Calculated properties

Crystal & Space group & Case & Functional & Result \\
\hline
LiAgSe & P-43m & ion: Ag, by: vacancy, directions: 1 & a learned potential (on structures that it relaxed and DFT didn't) & silver vacancy migration energy E_m (machine-learning interatomic potential) 0.07 eV \\
β-Ag2Te & P21/c & ion: Ag, by: vacancy & the learned potential PET-MAD (on structures that it relaxed and DFT didn't) & silver vacancy migration energy E_m (machine-learning interatomic potential) 0.17 eV; Ag vacancy migration barrier for 3D diffusion (machine-learning potential) 0.23 eV \\